First-principles data

formula  system  theory  remark  result
pristine Cu(111)  reaction Hf(NMe2)4 → C8H23HfN4* + H* (by C-H scission; Hf(NMe2)4 = tetrakis(dimethylamido)hafnium) at a full inhibitor layer of 1,2,4-triazole (bound by triazole → C2H2N3* + ½ H2; 5.4 per nm²), supercell area of 1.48 nm²  r2SCAN+rVV10  not checked against measurements; the inhibitors move aside, over an unknown barrier  saddle-point energy relative to the isolated reactants -0.65 eV; surface reaction barrier starting from the adsorbed state 1.30 eV; reaction energy from the separated reactants to the adsorbed products -2.06 eV
InGaZnO4 (amorphous, low density, 5.53 g/cm³)  Zn atom (neighbours O at 1.84 and 1.86 Å; nearest metal Ga at 2.56 Å; 1.8 Å from the defect) at an O vacancy (charge +1; the missing O was bonded to 2 Ga and 2 Zn; nearest metals Zn at 1.8 Å, Ga at 2.1 Å, Ga at 2.4 Å, Zn at 2.6 Å and Ga at 3.1 Å)  LAK on r2SCAN geometries  a learned potential made the glass; this form is never the stable one in HSE06  local s spin magnetization inside the PAW sphere 0.042 electrons; p spin population ρp inside the atom's PAW sphere 0.064 electrons; d contribution to the atomic spin moment inside the PAW sphere 0.030 electrons
clean ZrN(100)  recoil ejection of N from the surface, outermost N atom with 5 N-Zr bonds to the surface, recoil along the outward surface normal, 0.84 nm² cell, 0 K  r2SCAN molecular dynamics  not checked against measurements; from the kinematics of one elastic head-on hit from behind, so not a sputtering threshold  incident He ion energy Ei at which T_max reaches the recoil threshold 13.1 eV; incident Ne ion energy Ei at which T_max reaches the recoil threshold 9.33 eV; incident Ar ion energy Ei at which T_max reaches the recoil threshold 11.7 eV; incident Kr ion energy Ei at which T_max reaches the recoil threshold 18.4 eV; incident Xe ion energy Ei at which T_max reaches the recoil threshold 25.9 eV; minimum electron kinetic energy needed to reach the recoil threshold 54.7 keV
Si(111), with one Cl on each top Si atom  etch step (*Si)3SiCl + H2O(g) + H2O(g) → (*Si)3Si(OH) + HCl(g) + H2O(g) (H2O replacing Cl, with a second H2O as the proton's relay), 1.15 nm² cell  r2SCAN+rVV10  not checked against measurements  ΔEco-ads of the two molecules prior to reaction (negative means binding) -0.49 eV; ΔE_rxn (separated reactants → separated products) 0.10 eV; energy of reaction from the isolated reactants to the adsorbed products, without desorption -0.58 eV; E_des of both gaseous products 0.67 eV
α-cristobalite SiO2(101) with 4.9 Q³ silanols/nm²  O atom (in Cl3H2HfO3Zr; bonded to Hf and Zr) of the adsorbed product of the step Zr-O-H* + HfCl4 → Zr-O-HfCl3* + HCl (earlier: ZrCl4 binds at O-H and loses Cl as HCl, then H2O replaces the grafted group's Cl with OH, releasing HCl (three times)), at a coverage of 0.61/nm²  r2SCAN+rVV10  the product may have lower forms  bond distance R(O–Hf) 1.95 Å; bond distance R(O–Zr) 1.97 Å; height relative to the topmost heavy atom of the surface before adsorption 1.7 Å
alpha-alumina  (C(Al)–H(i)) defect complex, defect charge +1, electron spin 1/2, point symmetry ~C1  HSE  this charge is never the stable one  summed spin population Σρ(Al) 0.04 electrons; summed spin population Σρ(C) 0.67 electrons; summed spin population Σρ(H) 0.01 electrons; summed spin population Σρ(O) 0.28 electrons
polar orthorhombic (Pca21) Hf0.5Zr0.5O2 with Yb on 18.8% of the cation sites and compensating vacancies on 4.69% of the O sites  stress-free, one quasi-random Hf13Zr13Yb6O61 cell, single domain, axis 1 the long one and 3 along the polarization as counted from fluorite  r2SCAN+rVV10  not checked against measurements; the polar phase is strongly distorted  elastic stiffness constant C44 71 GPa; elastic stiffness constant C55 62 GPa; elastic stiffness constant C66 88 GPa
a-In–Ga–Zn–O with cation ratio In:Ga:Zn = 4:1:1  O atom (neighbours Ga at 1.87 Å (which has 3 O), Zn at 2.00 Å (4 O), Ga at 2.03 Å (5 O), In at 2.25 Å (5 O); 2.85 Å from the defect) at an O vacancy (charge +1; the missing O was bonded to 1 In, 1 Ga and 2 Zn; nearest metals Ga at 1.8 Å, In at 2.3 Å, Zn at 2.3 Å, Zn at 2.5 Å and Zn at 3.4 Å)  HSE06 on r2SCAN geometries  a learned potential made the glass; it may ionize in a larger cell; this form is never the stable one in HSE06  local s spin magnetization inside the PAW sphere 0.006 electrons; p spin population ρp inside the atom's PAW sphere 0.048 electrons
second transition state in the aqueous cleavage of the Si-Si bond of Si(SiH3)(OH)2-SiH3 (a cluster model of silicon) by water (helped by NH3)  3 further explicit waters, etchant at 1 mol/L, associative path; at this point: Si-Si breaks and H transfer  ωB97M-V/SMD//B3LYP-D4  -  Wiberg bond index of the Si–Si bond to the leaving group 0.38; partial charge on the central Si from IAO population analysis 1.39 e; partial charge on the leaving silicon from intrinsic atomic orbital analysis -0.15 e
a-In–Ga–Zn–O with cation ratio In:Ga:Zn = 2:1:1  O atom (bonded to 3 In and 1 Zn; 3.94 Å from the defect) at an O vacancy (charge 0; the missing O was bonded to 2 In, 1 Ga and 1 Zn; nearest metals Ga at 1.7 Å, In at 2.0 Å, In at 2.2 Å, Zn at 2.2 Å and Zn at 3.1 Å)  HSE06 on r2SCAN geometries  such values missed their lab check; a learned potential made the glass; it may ionize in a larger cell  C_Q(¹⁷O) -1.67 MHz
film of HfO2 on SiO2-covered Si(001)  Si atom (bonded to 4 Si at 2.34 to 2.35 Å; 2.7 Å from the defect's centre; 7.2 Å into the Si from the Si/SiO2 interface at the channel's lower face) at interstitial H (charge -1; 7.4 Å into the Si from the Si/SiO2 interface at the channel's lower face) in a stack  r2SCAN ΔSCF on HSE06 geometries  atoms' shifts narrowly missed their lab check; one small model of the interface; the frozen core made Si's shifts 12% too large in test molecules  Si 2p chemical shift relative to the same atom in the absence of the defect -0.47 eV
O vacancy in the vicinity of the a-In2O3/a-HfO2 interface  z = 0.6 Å into amorphous In2O3, with z = 0 at interface 1  HSE  one site in one model; a metastable level; the glass itself may hold the carrier; this method missed its lab check  (+1/0) charge transition level above the a-In2O3 VBM 1.89 eV